Compound & Theory & Remark & Result \\
\hline
amorphous Ta77Ti17Nb6 oxide & r²SCAN with HSE06's shift & a learned potential made the glass & calculated Tauc gap 4.50 eV; refractive index at a wavelength of 633 nm 2.140 \\
amorphous Nb61Ti39 oxide & r2SCAN & a learned potential made the glass & static dielectric constant ε0 26.8 \\
a-HfO₂–Al₂O₃ (70.1 mol% HfO₂, 29.9 mol% Al₂O₃) & r²SCAN with HSE06's shift & a learned potential made the glass & calculated Tauc gap 5.74 eV; refractive index at a wavelength of 633 nm 1.915 \\
a-Si₃₉Sb₁₉Te₁₁Se₃₁ (at.%) & r²SCAN+rVV10 & a learned potential made the glass & mass density (ρ) 4.143 g/cm³; Young modulus 30.5 GPa; average coordination number 2.99; bond length (mean) 2.474 Å; E_form -0.0987 eV/atom \\